Simulation summary

amorphous InGaZnO4 of low density (5.53 g/cm³), O atom (bonded to 1 Ga and 2 Zn; 3.95 Å from the defect) at an O vacancy (charge +2; the missing O was bonded to 2 In and 1 Ga; nearest metals In at 2.2 Å, Ga at 2.3 Å, In at 2.4 Å, In at 3.3 Å and Ga at 3.6 Å); r²SCAN (remark: such values missed their lab check; a learned potential made the glass); electric quadrupole coupling constant C_Q of the O-17 nucleus 4.31 MHz; asymmetry parameter η of the electric field gradient tensor 0.51